Computed values

[LAK on r2SCAN geometries] amorphous InGaZnO₄ cooled from the melt at 3 K/ps, O atom (of those within 4 Å) whose 1s level changes most at an O vacancy holding two H (charge 0) (remark: such values missed their lab check; a learned potential made the glass; some sites include a lasting rearrangement of the glass): average absolute ¹⁷O quadrupole coupling constant C_Q for 7 sites = 4.34 MHz, 7-site minimum of the magnitude of C_Q = eQV_zz/h for O-17 = 2.03 MHz, maximum magnitude of the ¹⁷O quadrupolar coupling constant C_Q over 7 sites = 5.73 MHz, 1σ scatter of absolute ¹⁷O C_Q values over 7 sites = 1.50 MHz